First-principles data

When Ge$_2$MnNiY [No. 22] is calculated with HSE06 (remark: doubtful), the highest zone-centre vibration of the computed cell is 293.1 cm⁻¹.

When Ga4AsPSb2 [I-4] is calculated with HSE06, the highest zone-centre vibration of the computed cell is 345.5 cm⁻¹ and the energy of mixing from Ga2AsSb and Ga2PSb in the I-42d structure is 1.173 meV/atom.

When Co$_2$Ge$_2$NbTa [No. 115] is calculated with HSE06, the highest zone-centre vibration of the computed cell is 320.9 cm⁻¹.

When Ni2PtFe [P4/mmm] is calculated with PET-OMat-S (machine-learned potential), the highest zone-centre vibration of the computed cell is 260.7 cm⁻¹ and the energy of mixing from Ni3Fe and Pt3Fe in the Pm-3m structure is -46.17 meV/atom.

We ran HSE06 on ordered Mo$_{0.5}$W$_{0.5}$O$_3$ [No. 28] and found that its highest zone-centre vibration of the computed cell is 1068 cm⁻¹.

We ran HSEsol on GaScSr [No. 129] and found that its highest zone-centre vibration of the computed cell is 257.9 cm⁻¹.

When BaISe [No. 12] is calculated with PBEsol, the highest zone-centre vibration of the computed cell is 272.4 cm⁻¹.

When Ba$_2$CaMg [No. 44] is calculated with PET-OMAD-S (machine-learned potential), the highest zone-centre vibration of the computed cell is 134.7 cm⁻¹.

We ran PBEsol on wurtzite BeS [P63mc] and found that its highest zone-centre vibration of the computed cell is 610.2 cm⁻¹.

We ran PBEsol on BaSbO3 [P-1] and found that its highest zone-centre vibration of the computed cell is 567.5 cm⁻¹.

When ZnCdN12 [P1] is calculated with r2SCAN, the highest zone-centre vibration of the computed cell is 2226 cm⁻¹.

When yttrium sesquioxide [No. 167] is calculated with MACE-MPA-0 (machine-learned potential), the highest zone-centre vibration of the computed cell is 560.3 cm⁻¹.